Computed values

compound, symmetry, system, functional, result
Ti3SiO8, P21/m, -, r2SCAN+U, B0 160 GPa
Co3 Ge1, Immm, "double counting: fixed, bands: r2scan, kelvin: 600", r2SCAN+DMFT at 600 K with a fixed double counting, "smaller of the magnetic-ion shares of the valence and conduction band edge states in DMFT, taken as 0 when no gap exists or a wide band sets it 0.00 %"
Au2 Se1, P4/nmm, -, r2SCAN+rVV10, B0 35 GPa
Al1 Cr1 Fe2 O6, Pna21, transition: Néel, r2SCAN linear response, paramagnetic Curie temperature θp from linear-response theory -930 K